vdW-DF3-opt2 gives Ta₃W₃Mo₂ (Immm, No. 71) (remark: doubtful: it includes the strain energy of another functional's geometry) a formation energy of -0.12 eV/atom. HSE06 hybrid DFT gives BaPdAlSi₂ (I4̄m2, No. 119) (remark: doubtful: it includes the strain energy of another functional's geometry) a formation energy of -0.58 eV/atom.